Computed values

compound; space group; theory; average DOS within approximately ±0.2 eV of the Fermi level [states/eV per atom]
tetragonal ordered AuGa0.25Al0.75; P4/mmm; rev-vdW-DF2; 0.354